First-principles data

intermediate in the aqueous oxidation of the Si-Si bond of Si(SiH3)F2-SiH3 (a cluster model of silicon) by H2O2 with F⁻, 3 further explicit waters, etchant at 1 mol/L, its parts already together, multistep oxidation; at this point: adduct by B3LYP-D4/C-PCM => Si-Si distance (bond to the leaving group) 2.366 Å, Si-O distance (new bond) 1.813 Å, angle between the new bond and the bond to the leaving group 87 degrees
intermediate in the aqueous oxidation of the Si-Si bond of Si(OH)-Si under the dimer of a nine-atom cage cut from Si(100) and capped with H (a cluster model of silicon) by HO2⁻, 3 further explicit waters, etchant at 1 mol/L, multistep oxidation; at this point: adduct by B3LYP-D4/C-PCM => Si-Si distance (bond to the leaving group) 2.403 Å
gas-phase oxidative addition Pt(CH3)2(cod) + Si2H6 → Pt(SiH3)2(CH3)2(cod), cod: 1,5-cyclooctadiene by ωB97X-D3(BJ) => Si-Si distance (broken bond, in the product) 3.01 Å, Si-Si Mayer bond order (broken bond, in the product) 0.15, Pt-Si distance (shorter new bond in the product) 2.33 Å, Pt-Si Mayer bond order (shorter new bond in the product) 0.88, Pt-Si distance (longer new bond in the product) 2.39 Å, Pt-Si Mayer bond order (longer new bond in the product) 0.78
second transition state in the aqueous oxidation of the Si-Si bond of Si(SiH3)F2-SiH3 (a cluster model of silicon) by H2O2 with NH3, 3 further explicit waters, etchant at 1 mol/L, its parts already together, multistep oxidation; at this point: Si-O forms, Si-Si breaks and O-O breaks by B3LYP-D4/C-PCM => Si-Si distance (bond to the leaving group) 2.464 Å, magnitude of the imaginary frequency 423 cm-1
first transition state in the aqueous cleavage of the Si-Si bond of Si(GeH3)(SiH3)(OH)-SiH3 (a cluster model of SiGe) by OH⁻, 3 further explicit waters, etchant at 1 mol/L, associative path; at this point: Si-O forms by B3LYP-D4/C-PCM => Si-Si distance (bond to the leaving group) 2.343 Å, magnitude of the imaginary frequency 112 cm-1, Si-O distance (forming bond) 2.419 Å, angle between the forming bond and the bond to the leaving group 80 degrees
third transition state in the aqueous cleavage of the Si-Si bond of Si(SiH3)2(OH)-SiH3 (a cluster model of silicon) by F⁻ with NH4⁺, 3 further explicit waters, etchant at 1 mol/L, its parts already together, associative path; at this point: H transfer by B3LYP-D4/C-PCM => Si-Si distance (bond to the leaving group) 4.079 Å, magnitude of the imaginary frequency 861 cm-1
second intermediate in the aqueous cleavage of the Si-Si bond of SiH(OH)2-SiH3 (a cluster model of silicon) by OH⁻, 3 further explicit waters, etchant at 1 mol/L, associative path; at this point: with the bond broken and a new group on the center by B3LYP-D4/C-PCM => Si-Si distance (bond to the leaving group) 4.337 Å
intermediate in the aqueous oxidation of the Si-Si bond of SiH2(SiH3)-SiH3 (a cluster model of silicon) by HO2⁻, 3 further explicit waters, etchant at 1 mol/L, multistep oxidation; at this point: with the bond whole by B3LYP-D4/C-PCM => Si-Si distance (bond to the leaving group) 2.366 Å